Calculated properties

- beta-TaON (P2_1/c, No. 14), hole-type charge carriers: HSE06 with spin–orbit coupling maximum PF/τ at 300 K 31 ×10¹⁰ W/(m K² s), maximum PF/τ at 600 K 65 ×10¹⁰ W/(m K² s), maximum PF/τ at 900 K 82 ×10¹⁰ W/(m K² s)
- Mg4ZrN4 (P-1, No. 2), at 600 K: r2SCAN meta-GGA 50% thermal conductivity accumulation frequency 69 1/cm, 90% thermal conductivity accumulation frequency 228 1/cm
- Rb2SnI6 (Fm-3m), holes: HSE06 with spin–orbit coupling Seebeck coefficient at 300 K and a carrier concentration of 1e+18 cm⁻³ 524 μV K⁻¹, Seebeck coefficient at 300 K and a carrier concentration of 1e+19 cm⁻³ 328 μV K⁻¹, Seebeck coefficient at 300 K and a carrier concentration of 1e+20 cm⁻³ 151 μV K⁻¹, Seebeck coefficient at 300 K and a carrier concentration of 1e+21 cm⁻³ 63 μV K⁻¹
- 3R-MoSeS: r²SCAN+rVV10 and r²SCAN max. thickness-shear k² 2.5 %, maximum effective transverse piezoelectric coefficient e31,f 0.68 C/m2, largest energy harvesting figure of merit e31,f²/ε 3.3 GPa
- Dy2Mo2O7 (I4_1/a, No. 88): HSE06 hybrid DFT ε_inf 5.86, index of refraction (n) 2.42, Δn 0.010, normal-incidence reflectivity from ε∞ 0.172, electronic contribution to the polarizability 20.1 Å³ per formula unit
- murdochite-type Ni6MnO8: r²SCAN+U and HSE06 wavenumber ν̃ of the most intense IR line 423 1/cm, highest infrared intensity among the vibrational modes 4280 km/mol, total infrared absorption intensity 8381 km/mol, highest polar longitudinal optical phonon frequency 651 1/cm
- Ba2MoO5 (Pna2_1, No. 33), at 300 K: r2SCAN meta-GGA κ_lat (a axis) 1.2 W m-1 K-1, b-axis lattice thermal conductivity 1.2 W m-1 K-1, LTC along the c-axis 1.8 W m-1 K-1
- Sc3CrO6 (R-3, No. 148): r²SCAN+U and HSE06 ε_inf 4.13, vibrational part of the static dielectric constant 8.89, index of refraction (n) 2.03, Δn 0.021, normal-incidence reflectivity from ε∞ 0.116, electronic contribution to the polarizability 13.8 Å³ per formula unit
- Ag2Al2TeS3 (C2), at 300 K: r2SCAN meta-GGA size of cubic forces relative to harmonic forces in per cent for classical thermal motion 21, four-phonon share of heat-carrying phonon scattering in per cent 24, 100 × κC/(κP + κC) 18
- Tm(SeO3)F (P2_1/c, No. 14), at 600 K: r2SCAN meta-GGA κ_lat (a axis) 2.0 W m-1 K-1, b-axis lattice thermal conductivity 1.5 W m-1 K-1, LTC along the c-axis 1.5 W m-1 K-1
- Ag2GeF6 (P2_1/c, No. 14): r2SCAN meta-GGA phonon cut-off frequency ν_max 628 1/cm, highest LO phonon frequency at Γ 628 1/cm, average phonon wavenumber 259 1/cm, Debye temperature from the mean phonon frequency 497 K, largest phonon band gap 85 1/cm, zero-point energy (ZPE) 48.2 meV/atom
- Tl2HgSiSe4 (I-42m): r²SCAN with spin–orbit coupling (remark: The undoped crystal's own electrons and holes change the coefficient by 10 μV/K or more up to 10¹⁸ per cm³ at 900 K, and the second set's often at heavier doping and lower temperature too. Those values hang on the gap, and on giving electrons and holes the same relaxation time. r2SCAN usually makes a gap too narrow. HSE06 gives these bands a gap of 1.10 eV) undoped electrical conductivity over relaxation time at 600 K 0.00076 ×10¹⁸ per Ω m s, undoped electrical conductivity over relaxation time at 900 K 0.026 ×10¹⁸ per Ω m s